Calculated properties

Compound	Functional	Remark	Result
a-SiO2-Y2O3-B2O3 (25.8 mol% Y2O3 and 3.2 mol% B2O3, balance SiO2)	r2SCAN+rVV10	a learned potential made the glass	average B Born effective charge Z* 2.20 e; average O Born effective charge Z* -1.88 e; average Si Born effective charge Z* 3.23 e; average Y Born effective charge Z* 3.64 e
a-ZrO2-Bi2O3-TiO2 (25 mol% Bi2O3 and 12.5 mol% TiO2, balance ZrO2)	r2SCAN+rVV10	a learned potential made the glass	average Bi Born effective charge Z* 4.20 e; average O Born effective charge Z* -2.65 e; average Ti Born effective charge Z* 4.96 e; average Zr Born effective charge Z* 5.25 e
a-Ge12Se35Si15Te38	r2SCAN+rVV10	a learned potential made the glass	average Ge Born effective charge Z* 2.07 e; average Se Born effective charge Z* -1.40 e; average Si Born effective charge Z* 2.36 e; average Te Born effective charge Z* -0.31 e
amorphous Ge33Si8S30Se29	r2SCAN+rVV10	a learned potential made the glass	average Ge Born effective charge Z* 2.19 e; average S Born effective charge Z* -1.71 e; average Se Born effective charge Z* -1.43 e; average Si Born effective charge Z* 2.58 e